Simulation summary

amorphous InGaZnO4 of low density (4.75 g/cm³), O atom (bonded to 2 Ga and 1 Zn; 2.90 Å from the defect) at an O vacancy (charge 0; the missing O was bonded to 1 In, 2 Ga and 1 Zn; nearest metals Ga at 1.6 Å, In at 2.1 Å, Ga at 2.2 Å, Zn at 2.5 Å and Ga at 2.9 Å) by r²SCAN (remark: not checked against measurements; a learned potential made the glass; with the core hole its sign may differ) → initial-state O 1s core-level binding energy shift relative to the O average in the defect-free film -0.32 eV, change in the atom's initial-state O 1s binding energy on introducing the defect 0.00 eV